ωB97M-V//ωB97X-D3(BJ) gives gaseous ZrF4(C2H4) (name: (ethylene)tetrafluorozirconium) a C 2p character of the excess-electron orbital in the relaxed anion of 68 %, a Zr 4d character of the excess-electron orbital in the relaxed anion of 18 %, a F 2p character of the excess-electron orbital in the relaxed anion of 5 % and an RMS radius of the excess-electron orbital in the relaxed anion of 1.8 angstrom. ωB97M-V//ωB97X-D3(BJ) predicts that gaseous HfCl4(CO) (name: carbonyltetrachlorohafnium) has a C 2p character of the excess-electron orbital in the relaxed anion of 36 %, a Hf 5d character of the excess-electron orbital in the relaxed anion of 27 %, an O 2p character of the excess-electron orbital in the relaxed anion of 20 %, a Cl 3p character of the excess-electron orbital in the relaxed anion of 10 %, a share of the attached electron's orbital in the relaxed anion not accounted for by the isolated atoms' occupied shells of 8 % and an RMS radius of the excess-electron orbital in the relaxed anion of 1.9 angstrom.